Computed values

tetragonal Ba3Br2O5Tl2 (#139)
functional: DFT (r2SCAN)
net magnetic moment: 0.00 μB per atom

monoclinic I6K2Os (#14)
functional: DFT (r2SCAN)
net magnetic moment: 0.22 μB per atom

monoclinic OsSi2Ta6 (#15)
functional: DFT-PBE
net magnetic moment: 0.00 μB per atom

tetragonal Al17Mo4S32 (#115)
functional: DFT (r2SCAN)
remark: the magnetic order is undecided
net magnetic moment: 0.02 μB per atom

AuCl (I41/amd)
functional: hybrid DFT (HSE06)
net magnetic moment: 0.00 μB per atom

orthorhombic B2F2HgO3 (#36)
functional: r²SCAN+rVV10
net magnetic moment: 0.00 μB per atom

monoclinic Cr2Nb4O13 (#12)
functional: r²SCAN+U
net magnetic moment: 0.00 μB per atom

tetragonal MnO4Ru (#88)
functional: r²SCAN+U
net magnetic moment: 0.00 μB per atom

tetragonal Ba2F3Pt2Zn2 (#129)
functional: DFT (r2SCAN)
net magnetic moment: 0.00 μB per atom

monoclinic NaOH·3H2O (#7)
functional: DFT (r2SCAN)
net magnetic moment: 0.00 μB per atom

trigonal EuGeO6Sb (#149)
functional: DFT (r2SCAN)
remark: the magnetic order is undecided
net magnetic moment: 0.67 μB per atom

KFe2SbO5 (P2/c)
functional: r²SCAN+U
net magnetic moment: 0.00 μB per atom

tetragonal Fe3Ga2Ir3 (#122)
functional: DFT (r2SCAN)
net magnetic moment: 1.21 μB per atom

orthorhombic F2NU (#63)
functional: r²SCAN+rVV10
remark: the magnetic order is undecided
net magnetic moment: 0.25 μB per atom

RbFeF4 (P4/mbm)
functional: DFT (r2SCAN)
net magnetic moment: 0.00 μB per atom

rhombohedral Al3Bi5Br12 (#155)
functional: r²SCAN+D4
net magnetic moment: 0.00 μB per atom

monoclinic Ca2CoO6Ta (#11)
functional: r²SCAN+U
net magnetic moment: 0.00 μB per atom

orthorhombic Se4SnZr (#44)
functional: optB86b-vdW
net magnetic moment: 0.00 μB per atom

β-tin-type InSb (#119)
functional: DFT (r2SCAN)
net magnetic moment: 0.00 μB per atom

monoclinic O46Sm30 (#12)
functional: DFT (r2SCAN)
remark: 4f moments left out
net magnetic moment: 0.00 μB per atom

GeAs (Fm-3m)
functional: r²SCAN+D4
net magnetic moment: 0.00 μB per atom

trigonal LaMg3P3 (#162)
functional: DFT (r2SCAN)
net magnetic moment: 0.00 μB per atom

rhombohedral F12Mo2Pb3 (#146)
functional: DFT-PBEsol
net magnetic moment: 0.00 μB per atom

tetragonal AlGa4Mn5 (#123)
functional: DFT (r2SCAN)
net magnetic moment: 0.00 μB per atom

cubic Gd4Pd9Sn3 (#221)
functional: DFT (r2SCAN)
remark: the magnetic order is undecided
net magnetic moment: 0.91 μB per atom

CsRbSn2I6 (Fm-3m)
functional: r²SCAN+rVV10
net magnetic moment: 0.00 μB per atom

YRhSi (P-62m)
functional: DFT (r2SCAN)
net magnetic moment: 0.00 μB per atom

rhombohedral BaH6Pt (#166)
functional: DFT-PBE
net magnetic moment: 0.00 μB per atom

tetragonal O4Rb2Te (#139)
functional: DFT (r2SCAN)
net magnetic moment: 0.00 μB per atom

orthorhombic Ca2F7U (#71)
functional: DFT (r2SCAN)
remark: the magnetic order is undecided
net magnetic moment: 0.30 μB per atom

anhydrous carnotite (KO6UV)
functional: DFT (r2SCAN)
net magnetic moment: 0.00 μB per atom

Li2PtPb (R3m)
functional: DFT (r2SCAN)
net magnetic moment: 0.00 μB per atom